DFT results

crystal & space group & functional & result \\
\hline
La₂Y₂In & R3̄m & DFT (r2SCAN) & In 5s orbital occupancy per atom 1.2; mean energy of the filled indium 5s states measured from the Fermi level -5.36 eV; In 5p orbital occupancy per atom 2.3; mean energy of the filled indium 5p states measured from the Fermi level -1.44 eV \\
Sr₂RhIrAl₄ & Amm2 & DFT (r2SCAN) & real part of the dielectric constant at a wavelength of 633 nm -5.7; ε2 at 633 nm 7.1 \\
SrPtRuO₆ & P312 & DFT (r2SCAN) & ωp 1.23 eV; root-mean-square Fermi velocity 1.31 ×10⁵ m/s; ρλ 45.0 ×10⁻¹⁶ Ω m²; minimum plasma energy ħω_p 0.65 eV; ħω_p (max) 1.44 eV; best-axis ρλ 34.5 ×10⁻¹⁶ Ω m² \\
Sc₂Rh₂Zn & C2/c & DFT (r2SCAN) & Sc 3d partial density of states at the Fermi level per eV per Sc atom 0.58; Rh 4d partial density of states at the Fermi level per eV per Rh atom 0.34; Zn 3d partial density of states at the Fermi level per eV per Zn atom 0.016 \\
Ca₂BiInO₆ & P2₁/c & DFT (r2SCAN) & m* of holes at 4° from the normal to (001) 1.9 m0; effective mass of holes in the b direction 4.2 m0; hole mass 4° off the a-axis 6.7 m0 \\
Ca5P3F & P63/mcm & DFT (r2SCAN) & mean net atomic charge of Ca from Bader analysis 1.42 e; mean net atomic charge of P from Bader analysis -2.06 e; mean net atomic charge of F from Bader analysis -0.91 e \\
Dy3Ru2Ge3 & Cmcm & DFT (r2SCAN) & real part of the dielectric constant at a wavelength of 633 nm 4.0; ε2 at 633 nm 15 \\
AgC₂N₅ & P2₁/c & DFT (r2SCAN) & hole mass 13° off the a-axis 3.4 m0; effective mass of holes in the b direction 10 m0; m* of holes at 13° from the normal to (001) 23 m0 \\
anti-CdCl2-type cesium oxide & - & r²SCAN+rVV10 shifted to the HSE06 gap & calculated absorption onset relative to the band gap 0.68 eV; photon energy at which the direct absorption coefficient reaches 10 μm⁻¹ 3.54 eV; α at 589 nm (direct transitions only) 0.00 per μm; photovoltaic efficiency limit of a 0.5 μm film from direct optical transitions 3.8 % \\
CaRhAl & Pbcm & DFT (r2SCAN) & interband contribution to ε2 at 0.5 eV 54; interband contribution to ε2 at 0.75 eV 37; interband contribution to ε2 at 1 eV 32; interband contribution to ε2 at 1.25 eV 22; interband contribution to ε2 at 1.5 eV 22; interband contribution to ε2 at 2 eV 15 \\
CuTiF6 & I4/mmm & DFT (r2SCAN) & m(Cu) 0.81 μB \\
Pd₈Ge₂Sb & C2/m & DFT (r2SCAN) & density of states at the Fermi level with spin-orbit coupling 0.40 per eV per atom \\
Ba₆Nb₅S₁₇ & P1 & r²SCAN+rVV10 & electron effective mass 2.40 m0 \\
C₁₅H₁₈O₅ & P2₁ & r²SCAN+rVV10 & energy spacing of the two uppermost valence bands 0.00 eV \\
RhInSn3 & C2/m & DFT (r2SCAN) & compression modulus 78 GPa \\
Ta2NiPd9 & P4/mmm & DFT (r2SCAN) & Ni quadrupolar coupling magnitude 33.6 MHz; highest NQR transition frequency for Ni 16.8 MHz \\
Cs3NbTeS3 & R3m & r²SCAN+rVV10 shifted to the HSE06 gap & photon energy at which the direct absorption coefficient reaches 1 μm⁻¹ 3.09 eV; calculated absorption onset relative to the band gap 0.02 eV; photon energy at which the direct absorption coefficient reaches 10 μm⁻¹ 3.20 eV; α at 589 nm (direct transitions only) 0.00 per μm; photovoltaic efficiency limit of a 0.5 μm film from direct optical transitions 3.5 % \\
Cr₃Pd₇ & C2/m & DFT (r2SCAN) & compression modulus 162 GPa \\
AgBiTeO6 & P-31c & DFT (r2SCAN) & interband contribution to ε2 at 0.5 eV 2.4; interband contribution to ε2 at 0.75 eV 4.4; interband contribution to ε2 at 1 eV 3.3; interband contribution to ε2 at 1.25 eV 4.0; interband contribution to ε2 at 1.5 eV 3.8; interband contribution to ε2 at 2 eV 1.3 \\
CaCu3Si2 & C2/m & DFT (r2SCAN) & lightness in the CIE L*a*b* color space 76; CIELAB a* 7; b* coordinate in CIELAB colour space 11; CIELAB chroma C* 13 \\
U₅O₁₂Cl & Pmma & r²SCAN+U & cell volume per atom 16 Å3/atom \\
Sn₃Sb₄ & R3̄m & r²SCAN+rVV10 & density of states at the Fermi level with spin-orbit coupling 0.31 per eV per atom \\
C6H9Cl3O3 & P21 & r²SCAN+rVV10 & Cl 3p orbital occupancy per atom 5.0; occupied Cl 3p band center relative to the valence band maximum -1.94 eV \\
SrAcPd2 & Amm2 & DFT (r2SCAN) & cell volume per atom 28 Å3/atom \\